Simulation summary

gas-phase dissociative ionization e⁻ + Ir(chd) → Ir + chd⁺ + 2 e⁻, chd: 1,3-cyclohexadiene
functional: PBE0-D3(BJ)//ωB97X-D3(BJ)
remark: not checked against measurements; includes a large, rough spin-orbit shift
thermochemical threshold energy at 0 K: 10.16 eV

gas-phase ion-pair formation e⁻ + AlMe3(CO) → AlMe3⁻ + CO⁺ + e⁻
functional: CCSD(T)//ωB97X-D3(BJ)
remark: not checked against measurements
thermochemical threshold energy at 0 K: 14.31 eV

gas-phase dissociative electron attachment e⁻ + Ni(MeCp)2 → Ni(MeCp) + MeCp⁻
functional: r2SCAN-D4//ωB97X-D3(BJ)
remark: not checked against measurements
thermochemical threshold energy at 0 K: 2.29 eV

gas-phase dissociative attachment (e + Pd(OH)$_{2}$ → OH + Pd(OH)⁻)
functional: PBE0-D3(BJ)//ωB97X-D3(BJ)
remark: not checked against measurements
thermochemical threshold energy at 0 K: 1.29 eV

loss of F⁻ from SiFCl$_{3}$ on gas-phase electron attachment to leave neutral SiCl$_{3}$
functional: CCSD(T)//ωB97X-D3(BJ)
remark: not checked against measurements
thermochemical threshold energy at 0 K: 3.33 eV

gas-phase electron-impact dissociative ionization PbS + e⁻ → S⁺ + Pb + 2e⁻
functional: ωB97M-V//ωB97X-D3(BJ)
remark: not checked against measurements; an atom's spin-orbit lowering may be too small
thermochemical threshold energy at 0 K: 14.11 eV

gas-phase dissociative ionization e⁻ + Al(C5Me5)Me → Al(C5Me5)⁺ + CH3 + 2 e⁻
functional: B2GP-PLYP-D3(BJ)//ωB97X-D3(BJ)
remark: not checked against measurements
thermochemical threshold energy at 0 K: 8.04 eV

gas-phase dissociative ionization e⁻ + CoCp(CO)(PH3) → CoCp(PH3) + CO⁺ + 2 e⁻
functional: ωB97M-V//ωB97X-D3(BJ)
remark: not checked against measurements; the double hybrid and the other functionals disagree
thermochemical threshold energy at 0 K: 15.25 eV

gas-phase formation of the bare C⁺ ion via e⁻ + C(OH) → C⁺ + OH + 2e⁻
functional: PBE0-D3(BJ)//ωB97X-D3(BJ)
remark: not checked against measurements
thermochemical threshold energy at 0 K: 17.15 eV

gas-phase dissociative ionization e⁻ + Si(NMe2)3 → Si(NMe2)2⁺ + NMe2 + 2 e⁻
functional: ωB97M-V//ωB97X-D3(BJ)
remark: not checked against measurements
thermochemical threshold energy at 0 K: 9.44 eV

gas-phase dissociative electron attachment e⁻ + AuMe(CNMe) → Au(CNMe)⁻ (as loosely held pieces) + CH3, CNMe: methyl isocyanide
functional: B2GP-PLYP-D3(BJ)//ωB97X-D3(BJ)
remark: not checked against measurements
thermochemical threshold energy at 0 K: 1.78 eV

gas-phase dissociative electron attachment e⁻ + Nb(NtBu)Br → NbBr⁻ + NtBu
functional: ωB97M-V//ωB97X-D3(BJ)
remark: not checked against measurements; a ground state's spin is unsure
thermochemical threshold energy at 0 K: 4.19 eV

ionizing collision of an electron with a free RuOF$_{2}$ molecule producing RuOF + F⁺ + 2e
functional: B2GP-PLYP-D3(BJ)//ωB97X-D3(BJ)
remark: not checked against measurements; a ground state's spin is unsure; spin-contaminated
thermochemical threshold energy at 0 K: 21.65 eV

loss of O⁻ from Ir(O)H$_{2}$ on gas-phase electron attachment to leave neutral IrH$_{2}$
functional: CCSD(T)//ωB97X-D3(BJ)
remark: not checked against measurements; some of this molecule's thresholds have a large triples correction
thermochemical threshold energy at 0 K: 3.12 eV

gas-phase dissociative electron attachment e⁻ + AsHMe2 → AsHMe + CH3⁻
functional: PBE0-D3(BJ)//ωB97X-D3(BJ)
remark: not checked against measurements
thermochemical threshold energy at 0 K: 2.73 eV

the gas-phase dissociative electron attachment e⁻ + BMe → B⁻ + CH3
functional: CCSD(T)//ωB97X-D3(BJ)
remark: not checked against measurements
thermochemical threshold energy at 0 K: 3.63 eV